Computed values

DD-PBE0 on HSE06 geometries run on Ga1 N1, Co substituting for Ga (Co(Ga)), charge 0, spin 2, about Cs symmetry, nucleus: Ga with 4 N at 1.94 to 1.95 Å, 3.18 Å from the atom with the most spin, mean of 2 alike, the lower in isotropic coupling's size of 2 such finished: nuclear quadrupole coupling constant (NQCC) of gallium-69 = 1.56 MHz, ∫(ρ↑ − ρ↓) dV over the atom's Voronoi cell = 0.007 electrons
r2SCAN on HSE06 geometries run on monoclinic Ga2O3, defect pair of Ge substituting for Ga and a Ga vacancy defect (Ge(Ga)–Vac(Ga)), charge -1, spin 1/2, on the Ga site with 4 O at a mean 1.84 Å and the Ga site with 4 O at a mean 1.84 Å, about Cs symmetry, nucleus: Ga with 6 O at 1.91 to 2.12 Å, 2.01 Å from the atom with the most spin (remark: this charge is never the stable one) finished: nuclear quadrupole coupling constant (NQCC) of gallium-69 = 11.8 MHz, ∫(ρ↑ − ρ↓) dV over the atom's Voronoi cell = -0.007 electrons
DD-PBE0 on HSE06 geometries run on Ga1 In1 O4 Zn1 in P2/m, defect pair of Sn substituting for Ga and a Zn vacancy defect (Sn(Ga)–Vac(Zn)), Ga and Zn ordered in rows, charge 0, spin 1/2, about C1 symmetry, nucleus: Ga with 5 O at 1.86 to 2.18 Å, 4.46 Å from the atom with the most spin (remark: this charge is never the stable one) finished: nuclear quadrupole coupling constant (NQCC) of gallium-69 = 16.1 MHz, ∫(ρ↑ − ρ↓) dV over the atom's Voronoi cell = 0.000 electrons